DFT results

Task: estimate the r²SCAN result for CdI2-type calcium iodide.
Answer: volume 42.7 Å³ per atom